DFT results

formula; case; functional; remark; isotropic component of the aluminum-27 hyperfine interaction [MHz]; axial part b of the aluminum-27 hyperfine interaction (A∥ = A_iso + 2b) [MHz]
sapphire (aluminum(III) oxide); complex of lanthanum incorporated on the aluminum sublattice and lanthanum incorporated on the aluminum sublattice, charge -1, spin 1/2, about C1 symmetry, nucleus: Al with 6 O at 1.81 to 1.99 Å, 3.86 Å from the atom with the most spin; r²SCAN on HSE06 geometries; the isotropic part lacks core polarization; 55.9; 1.50